First-principles data

Ta₂CrSe₂S₄ in R3m, rhombohedral was studied in r²SCAN+rVV10, where its volume dependence of the magnetic moment, ∂ln m/∂ln V equals 0.57 and its bulk modulus of elasticity equals 36.0 GPa.
Ga₃ZnCo₄ in R-3m, rhombohedral was studied in DFT (r2SCAN), where its volume dependence of the magnetic moment, ∂ln m/∂ln V equals 7.73 and its bulk modulus of elasticity equals 160 GPa.
Within DFT (r2SCAN), Y2ScMgC in P4/mmm is found to have a volume dependence of the magnetic moment, ∂ln m/∂ln V of 2.06 and a bulk modulus of elasticity of 74.0 GPa.
Within DFT (r2SCAN), RuMn₂ in P6₃/mmc, hexagonal is found to have a volume dependence of the magnetic moment, ∂ln m/∂ln V of 1.80 and a bulk modulus of elasticity of 135 GPa.
Within DFT (r2SCAN), Pd₃Co in P4/mmm, tetragonal is found to have a volume dependence of the magnetic moment, ∂ln m/∂ln V of -0.39 and a bulk modulus of elasticity of 166 GPa.
Within DFT (r2SCAN), CoFe₃ in P4/nmm, tetragonal is found to have a volume dependence of the magnetic moment, ∂ln m/∂ln V of 0.53 and a bulk modulus of elasticity of 182 GPa.
V₄CTe₅ in C2/m, monoclinic was studied in r²SCAN+rVV10, where its volume dependence of the magnetic moment, ∂ln m/∂ln V equals 1.52 and its bulk modulus of elasticity equals 26.9 GPa.
Cr2Ru2N in R-3m was studied in DFT (r2SCAN), where its volume dependence of the magnetic moment, ∂ln m/∂ln V equals 4.06 and its bulk modulus of elasticity equals 231 GPa.
Within DFT (r2SCAN), Ni₅Si in Cmmm, orthorhombic is found to have a volume dependence of the magnetic moment, ∂ln m/∂ln V of 2.31 and a bulk modulus of elasticity of 227 GPa.
GaZnSr₂N in P2₁/m, monoclinic was studied in DFT (r2SCAN), where its volume dependence of the magnetic moment, ∂ln m/∂ln V equals 0.14 and its bulk modulus of elasticity equals 42.3 GPa.
Within DFT (r2SCAN), Al₂GaMn in I4/mmm, tetragonal is found to have a volume dependence of the magnetic moment, ∂ln m/∂ln V of 1.37 and a bulk modulus of elasticity of 85.2 GPa.
Ag2Mn3O8 in C2/m was studied in r²SCAN+U, where its volume dependence of the magnetic moment, ∂ln m/∂ln V equals 0.58 and its bulk modulus of elasticity equals 133 GPa.